Simulation summary

DFT-r2SCAN gives Ti2Ir2Co2MgGa [P-4m2] a transverse speed of sound in a polycrystal of 2.814 km/s and an elastic Debye temperature of 390.9 K.

DFT-HSE06 predicts that hexagonal GdPdSn [P-62m] has a transverse speed of sound in a polycrystal of 2.265 km/s and an elastic Debye temperature of 267.9 K.

N12 predicts that cubic VCu3 [Fm-3m] has a transverse speed of sound in a polycrystal of 2.656 km/s and an elastic Debye temperature of 387.4 K.

DFT-PBEsol predicts that monoclinic Rb2PbHfSe4 [P2/m] has a transverse speed of sound in a polycrystal of 1.916 km/s and an elastic Debye temperature of 205.0 K.

DFT-r2SCAN gives tetragonal InAlPSb [P-4m2] a transverse speed of sound in a polycrystal of 2.701 km/s and an elastic Debye temperature of 297.4 K.

DFT-PBEsol predicts that orthorhombic YAl2GaN4 [Cmmm] has a transverse speed of sound in a polycrystal of 4.700 km/s and an elastic Debye temperature of 716.6 K.

SevenNet-0 (machine-learned potential) predicts that orthorhombic CdHg2ZnS4 [Ama2] has a transverse speed of sound in a polycrystal of 1.607 km/s and an elastic Debye temperature of 184.2 K.

PET-OMat-S (machine-learned potential) predicts that trigonal Hf3ZrC2S2 [P-3m1] has a transverse speed of sound in a polycrystal of 3.505 km/s and an elastic Debye temperature of 466.1 K.